Calculated properties

[r2SCAN + spin-orbit coupling + Boltzmann transport with a constant mean free path] NiRhP (No. 129), r2SCAN structure (remark: the same calculation in r2SCAN missed its lab check; a component's sign depends on the scattering that is assumed): ordinary RH (B ∥ a, B → 0, 295 K) = -2.50 ×10⁻¹⁰ m³/C, RH (ordinary, B → 0, B ∥ c, T = 295 K, negative if electron-like) = 1.37 ×10⁻¹⁰ m³/C, direction-averaged ordinary low-field Hall coefficient RH at 295 K (negative for electrons) = -1.21 ×10⁻¹⁰ m³/C
[PBEsol + Boltzmann transport with electron-phonon scattering] Cu3Au-type HfRh₃ (remark: the same calculation in r2SCAN missed its lab check on Hall coefficients for a constant mean free path): ordinary RH at 295 K (low-field limit, negative if electron-like) = 2.71 ×10⁻¹⁰ m³/C, phonon-limited μH(295 K) = 24 cm²/Vs
[r2SCAN + spin-orbit coupling + Boltzmann transport with a constant mean free path] ZrIn₂ (No. 141), r2SCAN structure (remark: the same calculation in r2SCAN missed its lab check; a component's sign depends on the scattering that is assumed): ordinary RH (B ∥ a, B → 0, 295 K) = 2.96 ×10⁻¹⁰ m³/C, RH (ordinary, B → 0, B ∥ c, T = 295 K, negative if electron-like) = 2.18 ×10⁻¹⁰ m³/C, direction-averaged ordinary low-field Hall coefficient RH at 295 K (negative for electrons) = 2.70 ×10⁻¹⁰ m³/C
[r2SCAN + Boltzmann transport with a constant relaxation time] BaZnSn (No. 194), r2SCAN structure (remark: this method missed its lab check on Hall coefficients for a constant mean free path; the mean Hall coefficient's sign depends on the scattering that is assumed; so anisotropic that a polycrystal's value can lie far from the mean): ordinary RH (B ∥ a, B → 0, 295 K) = 28.0 ×10⁻¹⁰ m³/C, RH (ordinary, B → 0, B ∥ c, T = 295 K, negative if electron-like) = 164 ×10⁻¹⁰ m³/C, direction-averaged ordinary low-field Hall coefficient RH at 295 K (negative for electrons) = 73.2 ×10⁻¹⁰ m³/C
[r2SCAN + spin-orbit coupling + Boltzmann transport with a constant mean free path] SrPtAs (No. 194), r2SCAN structure (remark: the same calculation in r2SCAN missed its lab check; so anisotropic that a polycrystal's value can lie far from the mean): ordinary RH (B ∥ a, B → 0, 295 K) = 8.41 ×10⁻¹⁰ m³/C, RH (ordinary, B → 0, B ∥ c, T = 295 K, negative if electron-like) = 4.87 ×10⁻¹⁰ m³/C, direction-averaged ordinary low-field Hall coefficient RH at 295 K (negative for electrons) = 7.23 ×10⁻¹⁰ m³/C
[HSE06 + Boltzmann transport with a constant relaxation time] La3Ni4Ga2 (C2/m), r2SCAN structure, axes b < c < a (remark: the same calculation in r2SCAN missed its lab check on Hall coefficients for a constant mean free path): direction-averaged ordinary low-field Hall coefficient RH at 295 K (negative for electrons) = 1.94 ×10⁻¹⁰ m³/C
[r2SCAN + spin-orbit coupling + Boltzmann transport with a constant relaxation time] La₂CCl (No. 166), r2SCAN structure (remark: the same calculation in r2SCAN missed its lab check on Hall coefficients for a constant mean free path; so anisotropic that a polycrystal's value can lie far from the mean): ordinary RH (B ∥ a, B → 0, 295 K) = -5.41 ×10⁻¹⁰ m³/C, RH (ordinary, B → 0, B ∥ c, T = 295 K, negative if electron-like) = -4.39 ×10⁻¹⁰ m³/C, direction-averaged ordinary low-field Hall coefficient RH at 295 K (negative for electrons) = -5.07 ×10⁻¹⁰ m³/C
[r2SCAN + Boltzmann transport with a constant relaxation time] Ru₉Zn₇Sb₈ (No. 225), r2SCAN structure (remark: this method missed its lab check on Hall coefficients for a constant mean free path; the mean Hall coefficient's sign depends on the scattering that is assumed): ordinary RH at 295 K (low-field limit, negative if electron-like) = -1.17 ×10⁻¹⁰ m³/C